crystal & space group & method & calculated energy band gap [eV] \\
\hline
Ga$_2$Se$_5$ & C2, no. 5 & r2SCAN+rVV10 & 1.52 \\
ScGeAsO6 & P312 & HSE06 hybrid DFT & 5.49 \\
CaBe$_2$Sb$_2$ & C2/m, no. 12 & HSE06 hybrid DFT & 0.57 \\
BeB2O4 & I-4 & HSE06 hybrid DFT & 8.76 \\
NaPO2F2 & C2/c & r2SCAN+rVV10 & 6.21 \\
LiAl(CN$_2$)$_2$ & P4$_2$/nnm, no. 134 & B3LYP & 5.38 \\
IrSiSe & P2$_1$/c, no. 14 & DD-r2SCANH with spin-orbit coupling & 1.47 \\
Pb$_3$WN$_4$ & I$\bar{4}$3m, no. 217 & HSE06 hybrid DFT & 1.55 \\